bare Mo(110) versus amorphous Si3N4 with surface densities of 4.3 nm⁻² NH2 and 4.3 nm⁻² NH, initial uptake of Mo(CO)6 after the inhibitor benzotriazole (100 Pa; a layer with a one-molecule gap in each cell wherever it stays), under 10 Pa of precursor; transition-state theory on rev-vdW-DF2//r2SCAN+rVV10 (no better than guessing on published processes) (remark: this method missed its lab check on sticking probabilities; first steps on ideal surfaces, not a film's selectivity; one patch of a glass that a learned potential made; the slab has a lower form; this approach missed its lab check on selectivity; uptake on Mo(110) may be too high; uptake on Si3N4 may be too high); log10 of the relative uptake rate on Mo(110) versus Si3N4 at 150 °C 15.0; log10 of the relative uptake rate on Mo(110) versus Si3N4 at 250 °C 12.9; log10 of the relative uptake rate on Mo(110) versus Si3N4 at 350 °C 11.4